Compound  Symmetry  Theory  Remark  Excess enthalpy over a mechanical mixture of P4/mmm LaNiO2 and P4/mmm LaNiN2 [meV atom⁻¹]
La2Ni2O3N  Fmmm, #69  HSE06  doubtful: the cell and its end members may not have kept one structure  -44.69